First-principles data

When a complex of substitutional Sc on the Al site and the N self-interstitial (Sc_Al–N_i) in wurtzite AlN (P63mc) (charge +1, spin 1, about Cs symmetry, nucleus: Al with 4 N at 1.83 to 1.86 Å, 1.83 Å from the atom with the most spin) is calculated with r²SCAN on HSE06 geometries (remark: the isotropic part lacks core polarization), the ²⁷Al Fermi contact coupling A_iso is 12.2 MHz and the ²⁷Al anisotropic hyperfine constant b (A∥ = a + 2b) is 4.49 MHz.
We ran HSE06-D3(BJ)//r²SCAN+rVV10 on the reaction O-H* + NiCp2 → O-Ni(C5H5)* + CpH (first ligand exchange) on hydroxylated α-Al2O3(0001), with 15.3 bridging OH per nm² (1.37 nm² cell) (remark: not checked against measurements) and found that its ΔE_ads before reaction (negative if bound) is -0.83 eV, its reaction energy ΔE, separated reactants → separated products is 0.96 eV, its reaction energy ΔE, separated reactants → separated products, at the most favorable site found is -0.03 eV, its reaction energy from separated reactants to adsorbed products, before desorption is 0.20 eV and its desorption energy E_des (gaseous product) is 0.76 eV.
When a single Sb_Si substitutional defect in the first atomic layer of tetragonal MoSi2(110) with mixed Mo/Si termination (Sb displaced from the lattice site after relaxation) is calculated with rev-vdW-DF2, the h_Sb above the clean-surface top atomic plane is 1.28 Å, the Sb off-centering distance is 1.28 Å, the nearest Sb–Si separation is 2.87 Å, the nearest Sb–Mo separation is 2.94 Å, the Bader charge on Sb is -0.10 e and the largest atomic displacement in the host lattice is 0.06 Å.
When polar orthorhombic (Pca21) Hf0.75Zr0.25O2 with Sc on 6.25% of the cation sites and compensating vacancies on 1.56% of the O sites (stress-free, one quasi-random Hf23Zr7Sc2O63 cell, uniform polarization reversal with oxygen crossing the cation planes, through Pbcm) is calculated with DFT (PBEsol) (remark: not checked against measurements), the ΔEsw (switching barrier) is 158.6 meV per formula unit, the energy difference between the reversed and initial states at fixed dopant positions is 1.0 meV per formula unit and the switched charge density along c divided by two (Ps) is 66.9 μC cm⁻².
We ran HSE06 hybrid DFT on Au on Si's site near the interface of pseudomorphic Si0.75Ge0.25 on Si(001) (2.0 Å on the Si side of interface 1, site bonded to 4 Si atoms) (remark: one site in one model) and found that its net spin magnetic moment in charge state -1 is 0.00 μB, its length of the shortest bond formed by the Au atom, with Si, charge state -1 is 2.386 Å and its intrinsic atomic orbital (IAO) partial charge of Au in charge state -1 is 0.65 e.
When an ordered substitutional alloy with Ag occupying 1/16 of the W sites in W (Im-3m) (neutral W15Ag supercell, space group Pm-3m, uniaxial tension along [100], transverse stresses relaxed) is calculated with r2SCAN meta-GGA, the volume change at 15% tensile strain is 4.0 %, the volume change at 16.3% tensile strain is 4.1 %, the volume change at 17.5% tensile strain is 4.2 %, the volume change at 18.1% tensile strain is 4.0 %, the volume change at 18.8% tensile strain is 3.9 % and the volume change at 20% tensile strain is 3.5 %.
We ran RPBE//rev-vdW-DF2 on Ni(Me-amd)2 adsorbed on Ni/Si-terminated NiSi(010) (axes b < a < c) (Me-amd: N,N'-dimethylacetamidinate) (remark: the same calculation in rev-vdW-DF2 missed its lab check; the surface itself rearranges; some starts fell apart, so it may be short-lived; may include a sideways shift of the top layer, which this method favours) and found that its formation energy ΔEf with respect to solid nickel and gaseous CH4, NH3 and H2 is 9.19 eV.
We ran RPBE//r²SCAN+rVV10 on the reaction Zr(NEtMe)4 → Zr(NEtMe)3* + NEtMe* (dissociative adsorption) on uncovered TiN(100) surface (1.16 nm² surface cell) (remark: not checked against measurements) and found that its ΔE_ads before reaction (negative if bound) is 1.28 eV, its E_rxn (product vs. separated reactants) is 1.62 eV and its reaction energy at the most stable site found, from separated reactants to product is 1.20 eV.